PBEsol run on Ti₅Nb₃ (P4/mmm) finished: crystallographic density D_x = 6.40 g/cm3, energy relative to competing phases = 75 meV atom⁻¹, DOS(E_F) = 1.71 per eV per atom
OFR2 run on FeCoNi3 (Cmcm) finished: crystallographic density D_x = 9.10 g/cm3, DOS(E_F) = 0.73 per eV per atom
r2SCAN run on wurtzite MgTe (P6₃mc) finished: crystallographic density D_x = 3.73 g/cm3, energy relative to competing phases = -526 meV atom⁻¹, cohesive energy E_c = 3.05 eV/atom; vs experiment: density 3.85 g/cm³ (wurtzite); MgTe (phase not stated): cohesive energy 2.86 eV per atom (heats of formation)
r2SCAN run on AgCu2SbS4 (Pmn21) finished: crystallographic density D_x = 4.83 g/cm3, energy relative to competing phases = 19 meV atom⁻¹, cohesive energy E_c = 3.39 eV/atom
r2SCAN run on CaSmGa₂Al₂ (Imm2) finished: crystallographic density D_x = 5.20 g/cm3, energy relative to competing phases = 73 meV atom⁻¹, DOS(E_F) = 0.52 per eV per atom
r2SCAN run on NbCoSn half-Heusler finished: crystallographic density D_x = 8.62 g/cm3, energy relative to competing phases = -157 meV atom⁻¹, cohesive energy E_c = 5.11 eV/atom; vs experiment: density 8.54 g/cm³ (MgAgAs type, X-ray density)
r²SCAN+rVV10 run on AlSe (P6₃/mmc) finished: crystallographic density D_x = 3.51 g/cm3, energy relative to competing phases = 11 meV atom⁻¹, cohesive energy E_c = 4.04 eV/atom
r²SCAN+rVV10 run on La₂Rh₃Bi₂ (I2₁3) finished: crystallographic density D_x = 9.84 g/cm3, energy relative to competing phases = -9 meV atom⁻¹, cohesive energy E_c = 5.20 eV/atom, DOS(E_F) = 0.41 per eV per atom
r²SCAN+U run on orthorhombic NdCrO₃ finished: crystallographic density D_x = 7.02 g/cm3, energy relative to competing phases = -116 meV atom⁻¹; vs experiment: density 7.088 g/cm³ (perovskite, from unit-cell volume)
r²SCAN+rVV10 run on NaSn₃Se₄ (Cmmm) finished: crystallographic density D_x = 5.66 g/cm3, energy relative to competing phases = 37 meV atom⁻¹, cohesive energy E_c = 3.41 eV/atom, DOS(E_F) = 0.49 per eV per atom
r2SCAN run on Mg₈In (I4/mmm) finished: crystallographic density D_x = 2.54 g/cm3, energy relative to competing phases = 10 meV atom⁻¹, cohesive energy E_c = 1.83 eV/atom, DOS(E_F) = 0.36 per eV per atom
r2SCAN run on BaSm2O4 (Pnma) finished: crystallographic density D_x = 7.19 g/cm3, energy relative to competing phases = -27 meV atom⁻¹
r2SCAN run on Ba₃Cr₂S₆ (R3̄c) finished: crystallographic density D_x = 4.48 g/cm3, energy relative to competing phases = 26 meV atom⁻¹, cohesive energy E_c = 4.60 eV/atom
r²SCAN+D4 run on LaTe₅ (Cmcm) finished: crystallographic density D_x = 5.61 g/cm3, energy relative to competing phases = 162 meV atom⁻¹, DOS(E_F) = 0.40 per eV per atom
r2SCAN run on Sc₂Hf₃N₄ (C2/m) finished: crystallographic density D_x = 9.82 g/cm3, energy relative to competing phases = 79 meV atom⁻¹, cohesive energy E_c = 6.96 eV/atom, DOS(E_F) = 0.34 per eV per atom
HSE06 run on ordered In₀.₁₂₅Al₀.₈₇₅N (Cm) finished: crystallographic density D_x = 3.94 g/cm3, energy relative to competing phases = 54 meV atom⁻¹
r2SCAN run on Fe₃Ni (P6₃/mmc) finished: crystallographic density D_x = 7.97 g/cm3, energy relative to competing phases = 119 meV atom⁻¹, cohesive energy E_c = 4.61 eV/atom, DOS(E_F) = 0.79 per eV per atom
r2SCAN run on LaNi₄As₂ (P4₂/mnm) finished: crystallographic density D_x = 8.36 g/cm3, energy relative to competing phases = 91 meV atom⁻¹, cohesive energy E_c = 4.62 eV/atom, DOS(E_F) = 0.82 per eV per atom
r2SCAN run on CeRuC2 (Amm2) finished: crystallographic density D_x = 7.84 g/cm3, energy relative to competing phases = 47 meV atom⁻¹, cohesive energy E_c = 6.64 eV/atom, DOS(E_F) = 0.36 per eV per atom
r2SCAN run on MgTi₂Te₄ (C2/m) finished: crystallographic density D_x = 5.64 g/cm3, energy relative to competing phases = 19 meV atom⁻¹, cohesive energy E_c = 3.78 eV/atom, DOS(E_F) = 0.24 per eV per atom
r²SCAN+rVV10 run on Ti2C (Fd-3m) finished: crystallographic density D_x = 4.50 g/cm3, energy relative to competing phases = 8 meV atom⁻¹, cohesive energy E_c = 6.61 eV/atom, DOS(E_F) = 0.38 per eV per atom
r2SCAN run on Sc₁₁Os₄ (Fm3̄m) finished: crystallographic density D_x = 7.04 g/cm3, energy relative to competing phases = -36 meV atom⁻¹, cohesive energy E_c = 5.51 eV/atom, DOS(E_F) = 0.47 per eV per atom
r2SCAN run on CuZn₂AlTe₄ (I4̄2m) finished: crystallographic density D_x = 5.43 g/cm3, energy relative to competing phases = 0 meV atom⁻¹, cohesive energy E_c = 2.94 eV/atom
r2SCAN run on KCuZrS₃ (Cmcm) finished: crystallographic density D_x = 3.71 g/cm3, energy relative to competing phases = -73 meV atom⁻¹, cohesive energy E_c = 4.70 eV/atom